First-principles data

Ta substituting for Ca in Ba2CaRuO6 (Fm-3m) (1 in 4) was studied in DFT-r2SCAN (remark: not the ground state), where its a equals 8.287 Å, its average of the 6 shortest interatomic distances from the doping site equals 2.022 Å and its per-atom volume change ΔV/V0 equals -2.020 %.
A (11-20) slab of BaNiO3 (P63mc) (film thickness 11.2 Å) was studied in DFT-r2SCAN, where its valence band maximum below the vacuum level equals 5.0 eV.
Within r2SCAN+SOC, IrPtSi (F-43m) is found to have an electronic density of states near the Fermi level (within about 0.4 eV) of 0.328 states/eV per atom.
A neutral C vacancy (next to 4 Si) in SnSi4C (Cm) (36-atom cell, from the pure elements) was studied in DFT (LDA) (remark: doubtful: it includes the strain energy of another functional's geometry), where its defect formation enthalpy ΔHf equals 0.2 eV.
Within MS1, C4Mg7Pd (Fd-3m) (well-separated dopants) (remark: doubtful) is found to have a defect pairing energy (negative when pairing is favourable) of -1.082 eV.
C5Nb2WZr2 (Cm) was studied in DFT-r2SCAN, where its a equals 5.564 Å, its unit cell dimension b equals 3.213 Å and its c equals 13.21 Å.
GaBN2 (Amm2) was studied in r2SCAN+rVV10, where its mean separation ⟨d⟩ between gallium and its 3 closest neighbors equals 1.820 Å.
A V_Ca^{0} center in Ca3InN3 (P63/m) (28-atom simulation cell) was studied in DSH, where its total spin moment per cell equals 2 Bohr magnetons.